| Compound | Symmetry | Case | Method | Remark | Result |
|---|---|---|---|---|---|
| tetragonal V4Zn5 | No. 139 | (001) biaxial strain, ε = -1.6% | LDA | - | calculated bandgap energy 0.0 eV |
| tetragonal GeBiInSe4 | No. 119 | pressure: 2 GPa | PET-OMAD-S (machine-learned potential) | - | V/N 25 Å³/atom |
| CrOBr | - | sheet, on the lattice of CrOCl | MACE-MPA-0 (machine-learned potential) | - | lowest optical phonon frequency at Γ (imaginary shown as negative) 51.97 1/cm |
| BiSbSe2Te | C2/m | -1% uniaxial strain along [001] | PET-OMAD-S+D3(BJ) (machine-learned potential) | - | energy relative to the unstrained structure 0.350 meV per atom; uniaxial stress (+ tensile, − compressive) -0.412 GPa |
| monoclinic LuGa2AlO6 | No. 8 | - | PBE | - | m_e* 0.35 m_0 |
| tetragonal Ni4AgCuSn2 | No. 123 | - | PBE | doubtful: it includes the strain energy of another functional's geometry | E_f -0.1 eV/atom |
| tetragonal Sn4ZnTe5 | No. 139 | - | r2SCAN | - | E_f -0.2 eV/atom |
| KCuH3 | I4/mcm | +1.2% uniaxial strain along [110] | PBEsol | doubtful: the cells may differ in a second way, such as a distortion that only some of them made, so their differences needn't come from the stated change | average nearest-neighbour interatomic distance 1.819 angstrom |
| tetragonal Ba2HgFeS4 | No. 123 | (110) plane strained biaxially by +1%, remaining dimensions unchanged | HSEsol | - | maximum site-projected spin moment 3.287 μ_B |
| trigonal TiMoN2 | No. 164 | [1-100] axis strained uniaxially by +3% | PW91 | - | near-Fermi-level density of states (DOS, window half-width ≈ 0.2 eV) 0.338 states/eV per atom; average band velocity magnitude at E_F 3.247 10⁵ m/s |
| orthorhombic RuPtPdNi | No. 47 | - | PET-OMat-S (machine-learned potential) | - | incompressibility 219 GPa |
| orthorhombic Ga2AlAs3 | No. 44 | (001) biaxial strain, ε = -0.75% | PBE+D3(BJ) | - | calculated minimum direct band gap 0.986 eV |